DFT results

| crystal | space group | theory | result |
|---|---|---|---|
| Sr₂CaPt₂ | Immm | r²SCAN | electronic density of states N(E_F) with SO coupling 0.38 per eV per atom |
| Ba₆Si₂I₃Cl | C2/m | r²SCAN+rVV10 | electronic density of states N(E_F) with SO coupling 0.12 per eV per atom |
| Hf₉V₄S | P6₃/mmc | r²SCAN | electronic density of states N(E_F) with SO coupling 0.96 per eV per atom; SOC-corrected cohesive energy 5.64 eV/atom |
| Ta5Mo3 | P4/mmm | r²SCAN | electronic density of states N(E_F) with SO coupling 0.86 per eV per atom |
| Ti₃CoPt₂ | P4/mmm | r²SCAN | electronic density of states N(E_F) with SO coupling 0.85 per eV per atom; SOC-corrected cohesive energy 5.55 eV/atom |
| Cs₂ScU₃O₁₂ | R-3m | r²SCAN | electronic density of states N(E_F) with SO coupling 0.35 per eV per atom |
| Pt₄CuZn₈ | Pmm2 | r²SCAN | electronic density of states N(E_F) with SO coupling 0.24 per eV per atom; SOC-corrected cohesive energy 3.17 eV/atom |
| L12 TaRh3 | Pm-3m | r²SCAN | electronic density of states N(E_F) with SO coupling 0.47 per eV per atom; SOC-corrected cohesive energy 6.47 eV/atom |
| Sr₅PtAg₂ | C2/c | r²SCAN | electronic density of states N(E_F) with SO coupling 0.56 per eV per atom |
| MgTiAuZn | F-43m | r²SCAN | electronic density of states N(E_F) with SO coupling 0.49 per eV per atom |
| Y₄CuTeSe₂ | P2/m | r²SCAN+rVV10 | electronic density of states N(E_F) with SO coupling 0.57 per eV per atom |
| TaMoIrPt | Pmmm | r²SCAN | electronic density of states N(E_F) with SO coupling 0.44 per eV per atom |
| Bi₂PuO₄Cl | P4/mmm | r²SCAN | electronic density of states N(E_F) with SO coupling 0.21 per eV per atom |
| UPtAl | P-62m | r²SCAN | electronic density of states N(E_F) with SO coupling 0.62 per eV per atom |
| PtAl | C2/m | r²SCAN | electronic density of states N(E_F) with SO coupling 0.18 per eV per atom; SOC-corrected cohesive energy 5.37 eV/atom |
| Fe₃IrP₈ | P2/m | r²SCAN | electronic density of states N(E_F) with SO coupling 0.14 per eV per atom; SOC-corrected cohesive energy 4.42 eV/atom |